{"compound": "WNbS4", "space_group": "P-6m2, No. 187", "system": "N replacing S (next to 3 W), 1-in-16 replacement", "method": "PBE+D3(BJ)", "lattice constant a [Å]": 3.212, "lattice constant c [Å]": 12.00, "mean distance from the doped site to its 3 nearest neighbours [Å]": 2.020, "change in volume per atom [%]": -0.684}
{"compound": "C2/c clinoferrosilite (FeSiO3)", "system": "(001)-oriented surface, 9.9 Å thick layer", "method": "LDA", "net moment [μB per atom]": 0.80}